Simulation summary

1. TaHf2NbGe4 (#47), +2.4% (001) biaxial strain, out-of-plane dimension fixed: PBE+D3(BJ) calculated E_gap 0.00 eV